RuZrB₄ in Pbam by r2SCAN => imaginary part of the interband dielectric function at 3 eV 15, imaginary part of the interband dielectric function at 5 eV 9.9
TiHf₂N₂ in C2/m by r2SCAN => imaginary part of the interband dielectric function at 0.5 eV 45, imaginary part of the interband dielectric function at 0.75 eV 39, imaginary part of the interband dielectric function at 1 eV 30, imaginary part of the interband dielectric function at 1.25 eV 25, imaginary part of the interband dielectric function at 1.5 eV 23, imaginary part of the interband dielectric function at 2 eV 17
Au₅AgSi in P4/mmm by r2SCAN => imaginary part of the interband dielectric function at 0.5 eV 79, imaginary part of the interband dielectric function at 0.75 eV 42, imaginary part of the interband dielectric function at 1 eV 23, imaginary part of the interband dielectric function at 1.25 eV 20, imaginary part of the interband dielectric function at 1.5 eV 17, imaginary part of the interband dielectric function at 2 eV 10
SnScSe₃ in Cmc2₁ by r2SCAN+rVV10 => imaginary part of the interband dielectric function at 3 eV 6.3, imaginary part of the interband dielectric function at 5 eV 11
Nb₃Ta₅ in P4/mmm by r2SCAN => imaginary part of the interband dielectric function at 0.5 eV 14, imaginary part of the interband dielectric function at 0.75 eV 6.7, imaginary part of the interband dielectric function at 1 eV 6.9, imaginary part of the interband dielectric function at 1.25 eV 8.3, imaginary part of the interband dielectric function at 1.5 eV 8.4, imaginary part of the interband dielectric function at 2 eV 8.4
PtIrWNb in Pmmm by r2SCAN => imaginary part of the interband dielectric function at 3 eV 25, imaginary part of the interband dielectric function at 5 eV 12
C20H20F6PS12 in P1 by r2SCAN+rVV10 => imaginary part of the interband dielectric function at 3 eV 1.7, imaginary part of the interband dielectric function at 5 eV 1.4
stannite SnHgCu₂Te₄ by r2SCAN+rVV10 => imaginary part of the interband dielectric function at 0.5 eV 4.5, imaginary part of the interband dielectric function at 0.75 eV 5.5, imaginary part of the interband dielectric function at 1 eV 7.7, imaginary part of the interband dielectric function at 1.25 eV 14, imaginary part of the interband dielectric function at 1.5 eV 9.8, imaginary part of the interband dielectric function at 2 eV 8.2
PtNi₄Sc₅ in P4/mmm by r2SCAN => imaginary part of the interband dielectric function at 0.5 eV 13, imaginary part of the interband dielectric function at 0.75 eV 17, imaginary part of the interband dielectric function at 1 eV 14, imaginary part of the interband dielectric function at 1.25 eV 8.0, imaginary part of the interband dielectric function at 1.5 eV 7.1, imaginary part of the interband dielectric function at 2 eV 6.3
GaZnCuPd in F-43m by r2SCAN => imaginary part of the interband dielectric function at 3 eV 10, imaginary part of the interband dielectric function at 5 eV 7.2
ScInSn in Cmcm by r2SCAN => imaginary part of the interband dielectric function at 3 eV 17, imaginary part of the interband dielectric function at 5 eV 7.9
Y3As2S in P-3m1 by r2SCAN => imaginary part of the interband dielectric function at 3 eV 8.6, imaginary part of the interband dielectric function at 5 eV 8.5
ScLaCa₂ in P4mm by r2SCAN => imaginary part of the interband dielectric function at 0.5 eV 87, imaginary part of the interband dielectric function at 0.75 eV 52, imaginary part of the interband dielectric function at 1 eV 43, imaginary part of the interband dielectric function at 1.25 eV 35, imaginary part of the interband dielectric function at 1.5 eV 20, imaginary part of the interband dielectric function at 2 eV 12
InZr₄N in P2/m by r2SCAN => imaginary part of the interband dielectric function at 3 eV 14, imaginary part of the interband dielectric function at 5 eV 8.6
Ga₂Y₄C in I4/mmm by r2SCAN => imaginary part of the interband dielectric function at 3 eV 15, imaginary part of the interband dielectric function at 5 eV 6.5
CuBaP₂ in P2/m by r2SCAN => imaginary part of the interband dielectric function at 0.5 eV 15, imaginary part of the interband dielectric function at 0.75 eV 9.1, imaginary part of the interband dielectric function at 1 eV 8.1, imaginary part of the interband dielectric function at 1.25 eV 17, imaginary part of the interband dielectric function at 1.5 eV 11, imaginary part of the interband dielectric function at 2 eV 6.1
Ga₅AgY in P4/mmm by r2SCAN => imaginary part of the interband dielectric function at 0.5 eV 93, imaginary part of the interband dielectric function at 0.75 eV 63, imaginary part of the interband dielectric function at 1 eV 39, imaginary part of the interband dielectric function at 1.25 eV 32, imaginary part of the interband dielectric function at 1.5 eV 30, imaginary part of the interband dielectric function at 2 eV 28
BiInAg₆ in P-6m2 by r2SCAN => imaginary part of the interband dielectric function at 0.5 eV 87, imaginary part of the interband dielectric function at 0.75 eV 68, imaginary part of the interband dielectric function at 1 eV 64, imaginary part of the interband dielectric function at 1.25 eV 40, imaginary part of the interband dielectric function at 1.5 eV 28, imaginary part of the interband dielectric function at 2 eV 13
Ga₄Pt₃La in P4/mmm by r2SCAN => imaginary part of the interband dielectric function at 3 eV 13, imaginary part of the interband dielectric function at 5 eV 6.6
Au₂RhCa₈ in C2/m by r2SCAN => imaginary part of the interband dielectric function at 3 eV 4.0, imaginary part of the interband dielectric function at 5 eV 4.9
ScIr4Ge2 in P42/mnm by r2SCAN => imaginary part of the interband dielectric function at 3 eV 17, imaginary part of the interband dielectric function at 5 eV 8.3
AlMg₁₆La₂ in R3m by r2SCAN => imaginary part of the interband dielectric function at 3 eV 10, imaginary part of the interband dielectric function at 5 eV 1.7
Zn₃PtRh₂ in P-3m1 by r2SCAN => imaginary part of the interband dielectric function at 0.5 eV 27, imaginary part of the interband dielectric function at 0.75 eV 17, imaginary part of the interband dielectric function at 1 eV 17, imaginary part of the interband dielectric function at 1.25 eV 15, imaginary part of the interband dielectric function at 1.5 eV 16, imaginary part of the interband dielectric function at 2 eV 18
Sn₂NiSc in Cmcm by r2SCAN => imaginary part of the interband dielectric function at 0.5 eV 22, imaginary part of the interband dielectric function at 0.75 eV 24, imaginary part of the interband dielectric function at 1 eV 28, imaginary part of the interband dielectric function at 1.25 eV 29, imaginary part of the interband dielectric function at 1.5 eV 25, imaginary part of the interband dielectric function at 2 eV 21